First-principles data

Within harmonic transition-state theory on optB88-vdW//rev-vdW-DF2, the transfer of one hydrogen atom from H2O* to the surface, leaving OH*, on Ir(211) initially covered with 1.6 EtCp groups/nm² (surface cell area 1.82 nm²) (remark: the same calculation in rev-vdW-DF2 missed its lab check on clean surfaces' barriers) is found to have a log10 of the forward rate constant in s⁻¹ at 200 °C of 9.0, a log10 of the forward rate constant in s⁻¹ at 300 °C of 9.6, a log10 of the forward rate constant in s⁻¹ at 400 °C of 10.1 and a log10(k_rev/s⁻¹) at 300 °C, per site at unit coverages of 3.1.
Within harmonic transition-state theory on rev-vdW-DF2, the elementary step N2H4* → NH2NH* + H* on Ru(10-15) precovered with 1.8 cyclopentadienyl groups per nm² (surface cell area 1.69 nm²) (remark: this method missed its lab check on clean surfaces' barriers) is found to have a log10 of the forward rate constant in s⁻¹ at 200 °C of 8.6, a log10 of the forward rate constant in s⁻¹ at 300 °C of 9.4, a log10 of the forward rate constant in s⁻¹ at 400 °C of 10.0 and a log10(k_rev/s⁻¹) at 300 °C, per site at unit coverages of 3.6.
Within harmonic transition-state theory on rev-vdW-DF2, the reaction Rh(MeCp)(chd)* → Rh(MeCp)* + chd* on Rh(100) (chd: 1,3-cyclohexadiene) (remark: this method missed its lab check on barriers; an adsorbed state has a lower form, perhaps behind a barrier; the path may rise further; only an estimate, as no saddle converged) is found to have a log10 of the forward rate constant in s⁻¹ at 200 °C of 7.3, a log10 of the forward rate constant in s⁻¹ at 300 °C of 8.2 and a log10 of the forward rate constant in s⁻¹ at 400 °C of 8.8.
Within harmonic transition-state theory on rev-vdW-DF2, MoO2Cl2* → MoOCl2* + O* on Mo(321) already carrying 7.2 × 10¹⁴ CH3/cm² (surface cell area 1.11 nm²) (remark: this method missed its lab check on clean surfaces' barriers; the layer rearranges into a higher form than its reference, and a lower one may exist; the saddle has no imaginary mode on a rigid slab; the search may have missed a lower arrangement of the layer; may be too fast, as any rise to the separated fragments isn't counted) is found to have a log10 of the forward rate constant in s⁻¹ at 200 °C of 8.6, a log10 of the forward rate constant in s⁻¹ at 300 °C of 9.4 and a log10 of the forward rate constant in s⁻¹ at 400 °C of 9.9.